* C₄H₁₀ (P2₁/c, No. 14), under 1 GPa pressure: HSE06+D3 calculated bandgap 8.72 eV
* Rb₃KCa₂Pb₂ (Pm, No. 6), under biaxial strain of +1% in the (100) plane: HSE06 calculated bandgap 0.00 eV